Computed values

Calculations on Sr2MnBr6 (R-3) (on the lattice of Ca2MnBr6) with hybrid DFT (HSE06) yield a net magnetic moment of 0.56 μB per atom.